Computed values

| compound | symmetry | case | functional | remark | result |
|---|---|---|---|---|---|
| adsorbed Zn cluster of size n = 6 on Cu(111) | - | minimum-energy configuration found, non-reacted with the surface | GGA-PBEsol | the same calculation in r2SCAN+rVV10 missed its lab check; a larger cell may hold a lower, longer shape | binding energy per atom against isolated adatoms (positive if bound) 0.17 eV; energy to detach one atom as an isolated adatom 0.37 eV; energy per atom relative to the bulk metal 0.00 eV; binding energy per atom against free atoms (positive if bound) 1.58 eV; energy to split into adsorbed clusters of 4 and 2 atoms 0.69 eV; energy to split into adsorbed clusters of 3 and 3 atoms 0.43 eV |
| hafnium zirconate | P-1 | iron replacing hafnium (FeHf), ordered alloy | DD-RSH-CAM | this charge state isn't settled | distance from the Fe atom to its nearest neighbour, O (charge 0) 2.00 Å; displacement of the Fe atom from the lattice site (charge 0) 0.13 Å; distance from the Fe atom to its nearest neighbour, O (charge -1) 1.95 Å; displacement of the Fe atom from the lattice site (charge -1) 0.13 Å; distance from the Fe atom to its nearest neighbour, O (charge -2) 2.08 Å; displacement of the Fe atom from the lattice site (charge -2) 0.08 Å |
| amorphous Ga-Zn oxide (Ga:Zn = 2:1) | - | Zn atom (bonded to 3 O; to 4 O without the defect; 3.72 Å from the defect) at an O vacancy holding one H (charge -1; as H on metal; the missing O was bonded to 2 Ga and 2 Zn; nearest metals Ga at 1.8 Å, Zn at 2.1 Å, Zn at 2.1 Å, Ga at 2.4 Å and Ga at 3.3 Å) | LAK on r2SCAN geometries | such values missed their lab check; a learned potential made the glass; metals trap two of the electrons; includes a lasting rearrangement of the glass | quadrupole coupling C_Q of ⁶⁷Zn 57.1 MHz |
| rhodium aluminide | Pm-3m | indium replacing aluminum (InAl), rich limits from the elemental reference phases or the onset of spontaneous vacancy formation, neglecting secondary compound phases | r2SCAN meta-GGA | not checked against measurements | solution energy (Rh-rich, In from bulk In) -0.19 eV; solution energy (Al-rich, In from bulk In) 1.59 eV |
| GaAl3P4 | P-43m | gold interstitial defect (Au_{i}), ordered alloy | r2SCAN with HSE06 band edges | a lower state may be missing | highest stable charge 1 e; lowest stable charge -1 e |
| SiCl4 adsorbed on Si-terminated ZrSi2(021) (axes c < a < b) | - | - | detailed balance with unit sticking on rev-vdW-DF2 | this method missed its lab check on binding energies | log10 of the desorption rate constant in s⁻¹ (200 °C) 12.4; log10 of the desorption rate constant in s⁻¹ (300 °C) 12.9; log10 of the desorption rate constant in s⁻¹ (400 °C) 13.2 |
| MgCp2 adsorbed on hydroxylated α-Al2O3(0001), with 15.3 bridging OH per nm² | - | undissociated, 0.73 molecules/nm² | RPBE-D3//r2SCAN+rVV10 | not checked against measurements; partly dissociated, with a bond stretched by over 18% | adsorption energy (negative if bound) -1.44 eV |
| HfO2/SiO2 on s-Si0.75Ge0.25(001) (pseudomorphic to Si) | - | Si dangling bond (backed by two Ge and one Si) with added OH (charge 0; 0.3 Å into the amorphous SiO2 from the Si0.75Ge0.25/SiO2 interface at the channel's lower face; nearest its centre are O at 0.5 Å, H at 1.0 Å and Si at 1.3 Å) in a stack | PBEsol on HSE06 geometries | atoms' shifts narrowly missed their lab check; one small model of the interface; the alloy is an ordered stand-in | initial-state O 1s binding-energy shift caused by the defect (one atom 3.3 Å from the defect's centre) -0.04 eV; initial-state Si 2p binding-energy shift caused by the defect (one atom 3.3 Å from the defect's centre) 0.02 eV; initial-state O 1s binding-energy shift caused by the defect (one atom 3.4 Å from the defect's centre) -0.01 eV; initial-state O 1s binding-energy shift caused by the defect (one atom 3.5 Å from the defect's centre) 0.06 eV; initial-state Si 2p binding-energy shift caused by the defect (one atom 3.6 Å from the defect's centre) -0.06 eV; initial-state O 1s binding-energy shift caused by the defect (one atom 3.7 Å from the defect's centre) 0.12 eV |
| hexagonal lanthanum sesquioxide | P-3m1 | germanium replacing lanthanum next to nitrogen replacing oxygen (GeLa–NO), charge +1, spin 1/2, on the O site with 4 La at a mean 2.39 Å, about C1 symmetry, nucleus: N with 1 Ge at 1.83 Å and 4 La at 2.61 to 3.26 Å, part of the defect and with the most spin | r2SCAN on HSE06 geometries | this charge is never the stable one; the sign means little, as η is near 1 | quadrupole coupling eQVzz/h of ¹⁴N 4.41 MHz |
| Hf-doped anatase TiO2 (I41/amd) with 3.12% of the Ti sites substituted (9.1×10²⁰ cm⁻³) | - | neutral dopants on a regular lattice, r2SCAN cell of the dopant-free crystal, SOC off | TASK on r2SCAN geometries | not checked against measurements | dopant scattering potential for electrons (rms matrix element times cell volume, between states 0.66 Å⁻¹ apart and 0.12 eV from the band edge) 40 eV Å³ |
| Si0.5Ge0.5(100) dimer row with OH on Si and H on Ge in every dimer, alternating side to side | - | band of the Ge-H stretch of GeH bonded to three Si (one mode per cell) at the reacting site before the step O-H* + MoO2Cl2 → O-MoO2Cl* + HCl, cell area 1.2 nm² | rev-vdW-DF2 | not checked against measurements; one random arrangement of the alloy | infrared intensity (per cell, field normal to the surface) 36 km/mol |
| disilicon dinitride oxide | - | lattice Si atom given an initial recoil energy, sinoite structure, c < b < a, PKA bonded to 3 N and 1 O, 200-atom cell, 0 K, recoil along [-0.25 0.69 1], 46° from the nearest bond direction, impact parameter 0.5 Å to the O atom 3.3 Å ahead | r2SCAN molecular dynamics | this method missed its lab check in oxides; from the kinematics of one head-on collision with a free atom | minimum Xe ion energy to give the threshold recoil (for any lasting damage) 77.2 eV; minimum electron energy to give the threshold recoil (for any lasting damage) 409 keV |
| single zinc atom on the (100) face of gold | - | - | transition-state theory on r2SCAN+rVV10 | this method missed its lab check on barriers; a lower route may have been missed; the prefactor is assumed, and may be tenfold off | rate per path of exchange with a surface atom (25 °C) 1.8e+08 s⁻¹; rate per path of exchange with a surface atom (100 °C) 1.4e+09 s⁻¹; rate per path of exchange with a surface atom (250 °C) 1.5e+10 s⁻¹; rate per path of exchange with a surface atom (400 °C) 5.7e+10 s⁻¹ |
| Se vacancy with added NH near the interface of amorphous HfO2 on monolayer WSe2 | - | d = 1.6 Å from interface 1 into ML WSe2 | HSE06+D3(BJ) | one site in one model; the passivant doesn't stay bonded at the defect; this method missed its lab check | isotropic N-14 hyperfine coupling of the atom with the most spin (charge state +1) 27.1 MHz |
| IrAl | Pm-3m | vanadium replacing aluminum | PBEsol on r2SCAN geometries | not checked against measurements | solution energy (against bulk V and bulk Al) 1.69 eV |
| β-gallium sesquioxide | - | antimony replacing gallium (SbGa), octahedrally coordinated Ga site, q = +2 | PBEsol (partly with r2SCAN force constants) + T-matrix | not checked against measurements; the defect's scattering is probably a little low; a charged defect's resonance can depend on the cell's size | lowest resonant phonon-scattering frequency (sharp or broad, from the scattering phase shifts) 4.4 THz |